DFT results

LAK on r2SCAN geometries predicts that P-doped SiGe (F-43m, 2.2×10²⁰ cm⁻³, 0.926% of Si sites substituted) (neutral dopants arranged periodically in an ordered alloy, fixed undoped r2SCAN cell, without spin-orbit interaction) (remark: not checked against measurements) has a number of conduction-band electrons per donor of 1. HSE06 on r2SCAN geometries predicts that Si3Ge (P-4m2) with Sb on 12.5% of the Ge sites (1.5×10²¹ cm⁻³) (ordered alloy, periodic array of neutral dopants, at the undoped r2SCAN lattice, no spin-orbit coupling) (remark: not checked against measurements) has a number of conduction-band electrons per donor of 1 and a calculated bandgap of the undoped material of 0.905 eV. TASK on r2SCAN geometries gives Sb-doped Si3Ge (P-4m2, 6.25% of Ge sites substituted, 7.5×10²⁰ cm⁻³) (neutral dopants arranged periodically in an ordered alloy, fixed undoped r2SCAN cell, without spin-orbit interaction) (remark: not checked against measurements) a number of conduction-band electrons per donor of 1. TASK on r2SCAN geometries predicts that 4H-SiC (P63mc) doped with 7.6×10²⁰ cm⁻³ As (1.56% of the C sublattice) (neutral impurity under periodic boundary conditions, hexagonal-layer site surrounded by 4 Si, site-symmetry group 3m, cell held at the undoped r2SCAN lattice, without spin-orbit coupling) (remark: not checked against measurements; another form is close in energy, and other methods may prefer it) has a number of conduction-band electrons per donor of 1. TASK on r2SCAN geometries gives SnO2:Sb (P42/mnm, 6.25% of the Sn sublattice, [Sb] = 1.7×10²¹ cm⁻³) (periodic neutral impurities, r2SCAN lattice of the undoped host, spin-orbit coupling neglected) (remark: not checked against measurements) a number of conduction-band electrons per donor of 1. LAK on r2SCAN geometries predicts that P63mc ZnO containing 2.6×10²¹ cm⁻³ of Ga_Zn substitutional defects (6.25% of Zn sites) (periodic neutral impurities, r2SCAN lattice of the undoped host, spin-orbit coupling neglected) (remark: not checked against measurements) has a number of conduction-band electrons per donor of 1. LAK on r2SCAN geometries gives P63mc ZnO containing 2.6×10²¹ cm⁻³ of Zr_Zn substitutional defects (6.25% of Zn sites) (periodic neutral impurities, r2SCAN lattice of the undoped host, spin-orbit coupling neglected) (remark: not checked against measurements) a number of conduction-band electrons per donor of 2. TASK on r2SCAN geometries predicts that Si-doped β-Ga2O3 (C2/m, 2.5% of Ga sites substituted, 9.5×10²⁰ cm⁻³) (periodically repeated neutral dopants, site with 4 O neighbors, r2SCAN lattice constants of the pristine host, no SOC) (remark: not checked against measurements) has a number of conduction-band electrons per donor of 1. r²SCAN predicts that rhombohedral (R3m) InGaZnO4 in which 6.25% of the Ga is replaced by Zr ([Zr] = 7.7×10²⁰ cm⁻³) (non-SOC calculation, crystal with distinct Ga and Zn layers, ordered array of charge-neutral dopants, undoped lattice constants from r2SCAN) (remark: not checked against measurements) has a number of conduction-band electrons per donor of 1. r²SCAN gives Zn-site-doped ZnO (P63mc, [B]/([B]+[Zn]) = 2.78%, N_B = 1.2×10²¹ cm⁻³) (periodically repeated neutral dopants, lattice constants fixed at the undoped r2SCAN values, no SOC) (remark: not checked against measurements) a number of conduction-band electrons per donor of 1. TASK on r2SCAN geometries predicts that SiC (polytype 3C, space group F-43m, dopant Bi, Si-site dopant occupancy 3.12%, concentration 1.5×10²¹ cm⁻³) (periodic neutral impurities, r2SCAN lattice of the undoped host, spin-orbit coupling neglected) (remark: not checked against measurements) has a number of conduction-band electrons per donor of 1. TASK on r2SCAN geometries predicts that 4H-SiC (space group P6₃mc) in which Sb replaces 6.25% of the Si atoms (3.0×10²¹ cm⁻³) (periodically repeated neutral dopants, k site coordinated by 4 C, r2SCAN lattice constants of the pristine host, site symmetry 3m, no SOC) (remark: not checked against measurements; another form is close in energy, and other methods may prefer it) has a number of conduction-band electrons per donor of 1. LAK on r2SCAN geometries predicts that β-Ga2O3 (C2/m) with Zr on 4.17% of the Ga sites (1.6×10²¹ cm⁻³) (periodic array of neutral dopants, site beside 6 O, at the undoped r2SCAN lattice, site symmetry m, no spin-orbit coupling) (remark: not checked against measurements) has a number of conduction-band electrons per donor of 1. LAK on r2SCAN geometries predicts that Sn-doped In2O3 (Ia-3, 4.8×10²⁰ cm⁻³, 1.56% of In sites substituted) (periodic neutral impurity centers of point group -3, first coordination shell of 6 O, pristine r2SCAN lattice vectors, non-SOC calculation) (remark: not checked against measurements; another form is close in energy, and other methods may prefer it) has a number of conduction-band electrons per donor of 1. TASK on r2SCAN geometries predicts that β-Ga2O3 (C2/m) with Sn on 2.5% of the Ga sites (9.5×10²⁰ cm⁻³) (periodic array of neutral dopants, site beside 6 O, at the undoped r2SCAN lattice, no spin-orbit coupling) (remark: not checked against measurements) has a number of conduction-band electrons per donor of 1. LAK on r2SCAN geometries gives P63mc ZnO containing 2.6×10²¹ cm⁻³ of Br_O substitutional defects (6.25% of O sites) (periodic neutral impurities, r2SCAN lattice of the undoped host, spin-orbit coupling neglected) (remark: not checked against measurements) a number of conduction-band electrons per donor of 1. LAK on r2SCAN+rVV10 geometries gives 2H-WS2 (P63/mmc) with Br on 6.25% of the S sites (2.3×10²¹ cm⁻³) (bulk layered crystal, periodic array of neutral dopants, at the undoped r2SCAN+rVV10 lattice, no spin-orbit coupling) (remark: not checked against measurements; one dopant per cell can't show mixed charge states) a number of conduction-band electrons per donor of 1. LAK on r2SCAN geometries predicts that the F-43m phase of SiGe with P-for-Ge substitution at 6.25% of the Ge positions (doping level 1.5×10²¹ cm⁻³) (neutral dopants arranged periodically in an ordered alloy, fixed undoped r2SCAN cell, without spin-orbit interaction) (remark: not checked against measurements) has a number of conduction-band electrons per donor of 1. LAK on r2SCAN geometries predicts that P-substituted Si3Ge (P-4m2 host, Ge-site dopant fraction 12.5%, N_P = 1.5×10²¹ cm⁻³) (neutral dopants arranged periodically in an ordered alloy, fixed undoped r2SCAN cell, without spin-orbit interaction) (remark: not checked against measurements) has a number of conduction-band electrons per donor of 1. TASK on r2SCAN geometries gives β-Ga2O3 (C2/m) with I on 2.78% of the O sites (1.6×10²¹ cm⁻³) (periodic array of neutral dopants, site beside 3 Ga (1 of them tetrahedral), at the undoped r2SCAN lattice, no spin-orbit coupling) (remark: not checked against measurements; forms that distort the whole host were lower) a number of conduction-band electrons per donor of 1. HSE06 on r2SCAN+rVV10 geometries gives Re-doped 2H-MoS2 (P63/mmc, 12.5% of Mo sites substituted, 2.3×10²¹ cm⁻³) (layered crystal in bulk form, neutral dopant superlattice, r2SCAN+rVV10 cell parameters of the undoped host, SOC excluded) (remark: not checked against measurements) a number of conduction-band electrons per donor of 1 and a calculated bandgap of the undoped material of 1.489 eV. LAK on r2SCAN geometries gives P63mc ZnO containing 2.6×10²¹ cm⁻³ of Sc_Zn substitutional defects (6.25% of Zn sites) (periodic neutral impurities, r2SCAN lattice of the undoped host, spin-orbit coupling neglected) (remark: not checked against measurements) a number of conduction-band electrons per donor of 1. TASK on r2SCAN geometries predicts that SiC (polytype 3C, space group F-43m, dopant Te, C-site dopant occupancy 3.12%, concentration 1.5×10²¹ cm⁻³) (periodic neutral impurities, r2SCAN lattice of the undoped host, spin-orbit coupling neglected) (remark: not checked against measurements) has a number of conduction-band electrons per donor of 2. TASK on r2SCAN geometries predicts that substitutional Ge_(1−x)Bi_x (Fd-3m, x = 3.12%, [Bi] = 1.4×10²¹ cm⁻³) (neutral dopants in a periodic supercell, undoped r2SCAN lattice parameters, without SOC, CBM taken at L) (remark: not checked against measurements) has a number of conduction-band electrons per donor of 1.